Compound; Symmetry; Case; Method; (+/0) thermodynamic transition level above the valence band edge [eV]; Donor ionization energy (+/0) [eV]
CdCu2S2Se2Sn; Fmm2, No. 42; indium at the cadmium position; hybrid DFT (HSE06); 0.86; 0.00